At the DFT (r2SCAN) level, trigonal CdHg₂Se₃ [P3m1, trigonal] shows a formation energy of -0.42 eV per atom.

At the hybrid DFT (HSE06) level, monoclinic SrPbZnO₂ICl [Cm, monoclinic] shows a formation energy of -1.72 eV per atom.

According to DFT (LDA), cubic Sc₂GeSe₄ [Fd3̄m, cubic] has a formation energy of -1.24 eV per atom.

At the DFT (LDA) level, CsVSSe2 [P-1] shows a formation energy of -1.00 eV per atom.

As measured, NiAl (Pm-3m) has a formation enthalpy of -117.6 kJ/mol, or -0.60927 eV/atom (298 K, solid alloy from solid Ni and Al). According to DFT-PBEsol, B2 NiAl [Pm-3m] has a formation energy of -0.69 eV per atom.

At the DFT (r2SCAN) level, NbRu3Al2 [Cmmm] shows a formation energy of -0.71 eV per atom.

According to DFT (r2SCAN), monoclinic LaInSe₂ [P2₁/m, monoclinic] has a formation energy of -1.59 eV per atom.

At the DFT-PBEsol level, orthorhombic SrCaPd₂O₆ [Amm2, orthorhombic] shows a formation energy of -1.55 eV per atom.

At the optB86b-vdW level, Sn5Si3 [P-43m] shows a formation energy of 0.15 eV per atom.

At the MS2 level, tetragonal Co₂HfSi₂ [I4/mmm, tetragonal] (remark: doubtful: it includes the strain energy of another functional's geometry) shows a formation energy of -0.67 eV per atom.

At the DFT (LDA) level, Ti2Ru3Bi2 [R3m] (remark: doubtful: it includes the strain energy of another functional's geometry) shows a formation energy of -0.23 eV per atom.

According to hybrid DFT (HSE06), tetragonal Zn₄InHg₃Al₄ [I4mm, tetragonal] (remark: doubtful: it includes the strain energy of another functional's geometry) has a formation energy of 0.08 eV per atom.

According to SevenNet-0 (machine-learned potential), rhombohedral CdHfO₃ [R3̄, rhombohedral] has a formation energy of -2.56 eV per atom.

At the hybrid DFT (HSE06) level, cubic ScTiW₄ [F4̄3m, cubic] (remark: doubtful: it includes the strain energy of another functional's geometry) shows a formation energy of 0.09 eV per atom.

At the DFT (LDA) level, tetragonal Y₆Mg₂AlIn₃ [I4mm, tetragonal] (remark: doubtful: it includes the strain energy of another functional's geometry) shows a formation energy of -0.40 eV per atom.

At the MS1 level, tetragonal Ti₃NbC₂N₂ [P4mm, tetragonal] (remark: doubtful: it includes the strain energy of another functional's geometry) shows a formation energy of -1.24 eV per atom.

According to OFR2, orthorhombic SrCuZn₂Ga [Imm2, orthorhombic] has a formation energy of -0.26 eV per atom.

At the PET-OMat-S (machine-learned potential) level, rhombohedral Hg₂Zn₃S₃Se₂ [R3m, rhombohedral] shows a formation energy of -0.49 eV per atom.

At the DFT (r2SCAN) level, monoclinic InBiO₄ [C2/c, monoclinic] shows a formation energy of -1.25 eV per atom.

At the DFT-PBEsol level, tetragonal YNbO₄ [I4₁/a, tetragonal] shows a formation energy of -3.25 eV per atom.

According to MS-B86bl, tetragonal SrPdRhGe₂ [I4̄m2, tetragonal] has a formation energy of -0.74 eV per atom.

Experiment gives Ni2Ge (Pnma) a formation enthalpy of -26.3 kcal/mol (298 K). At the DFT (r2SCAN) level, hexagonal Ni₂Ge [P6̄2m, hexagonal] shows a formation energy of -0.25 eV per atom.

At the DFT-PBEsol level, Cd2Hg2ZnS5 [Cm] shows a formation energy of -0.49 eV per atom.

At the DFT (r2SCAN) level, BaCuSi [P63/mmc] shows a formation energy of -0.31 eV per atom.

Measurements on La2Te3 (I-43d) find a formation enthalpy of -187.5 kcal/mol (298 K). According to hybrid DFT (HSE06), La2Te3 [R-3c] (remark: doubtful: it includes the strain energy of another functional's geometry) has a formation energy of -1.78 eV per atom.

At the DFT (LDA) level, trigonal K₂Rb₂SeSO₆ [P3m1, trigonal] (remark: doubtful: it includes the strain energy of another functional's geometry) shows a formation energy of -1.88 eV per atom.

According to DFT (r2SCAN), tetragonal MnPt₇ [I4/mmm, tetragonal] has a formation energy of -0.28 eV per atom.

At the r²SCAN+rVV10 level, tetragonal PdNi₂In [P4/mmm, tetragonal] shows a formation energy of -0.17 eV per atom.

According to PET-OMat-S (machine-learned potential), Cu2CdSiS4 [Pmn21] has a formation energy of -0.52 eV per atom.

At the DFT (r2SCAN) level, tetragonal MgNa₂SnS₄ [I4̄, tetragonal] shows a formation energy of -1.18 eV per atom.

According to SevenNet-l3i5 (machine-learned potential), hexagonal Ti₄GaC₂Se [P6̄m2, hexagonal] has a formation energy of -0.96 eV per atom.

According to WC, monoclinic Li₂PbSnS₂Se₂ [C2, monoclinic] (remark: doubtful: it includes the strain energy of another functional's geometry) has a formation energy of -0.77 eV per atom.